First-principles data

r2SCAN+rVV10 gives CO₂ on Si-CH₃-terminated α-cristobalite SiO₂(101) (4.9 Si-CH₃ per nm²) (non-dissociative adsorption, θ = 0.61 nm⁻²) (remark: at best metastable, as a reacted form is lower in r2SCAN+rVV10) a closest nonbonded contact between adsorbate C and surface O of 2.93 Å and a largest-magnitude change in C-O bond length on adsorption (signed) of 0.001 Å.